First-principles data

When the F<sub>O</sub>-F<sub>O</sub> associate in θ-aluminium oxide (space group C2/m, no. 12) (ground-state structure at each charge state q) is calculated with r²SCAN (remark: not checked against measurements), the (0/-) charge transition level above the VBM is 5.28 eV, the d(E<sub>T</sub> − E<sub>V</sub>)/dp, 0/-1 level is 19 meV/GPa and the d[E<sub>C</sub> − ε(0/-1)]/dP is 26 meV/GPa.
When the Zn<sub>Al</sub>-Hf<sub>Al</sub> associate in w-aluminium nitride (ground-state structure at each charge state q) is calculated with r²SCAN (remark: not checked against measurements), the (+/0) charge transition level above the VBM is 0.08 eV, the d(E<sub>T</sub> − E<sub>V</sub>)/dp, +1/0 level is 0 meV/GPa and the d[E<sub>C</sub> − ε(+1/0)]/dP is 42 meV/GPa.
We ran DD-r2SCAN on the Y<sub>Hf</sub>-S<sub>O</sub> associate in monoclinic hafnium dioxide (space group P2<sub>1</sub>/c, no. 14) (ground-state structure at each charge state q) (remark: not checked against measurements) and found that its (3+/+) charge transition level above the VBM is 2.08 eV, its d(E<sub>T</sub> − E<sub>V</sub>)/dp, +3/+1 level is 0 meV/GPa and its d[E<sub>C</sub> − ε(+3/+1)]/dP is 8 meV/GPa.
When the Sc<sub>Hf</sub>-C<sub>O</sub> associate in hafnium zirconate (space group Pc, no. 7) (ordered alloy, ground-state structure in each charge state) is calculated with DD-r2SCAN (remark: the spin is unsure; its two charges lie on unlike sites or axes; not checked against measurements), the (+/-) charge transition level above the VBM is 3.61 eV, the d(E<sub>T</sub> − E<sub>V</sub>)/dp, +1/-1 level is 12 meV/GPa and the d[E<sub>C</sub> − ε(+1/-1)]/dP is 2 meV/GPa.
We ran HSE06 on the Cr<sub>i</sub>-Zn<sub>Si</sub> associate in elemental silicon-I (total spin moment of 4 μB in the 0 charge state and 5 μB in the -1 charge state) and found that its (0/-) charge transition level above the VBM is 0.88 eV and its (0/-) charge transition level below the CBM is 0.26 eV.
When the C<sub>i</sub>-C<sub>i</sub> associate in 4H-carborundum (space group P6<sub>3</sub>mc, no. 186) (total spin moment of 1 μB in the +1 charge state and 0 μB in the 0 charge state) is calculated with r²SCAN (remark: this method missed its lab check), the (+/0) charge transition level above the VBM is 0.52 eV and the (+/0) charge transition level below the CBM is 2.09 eV.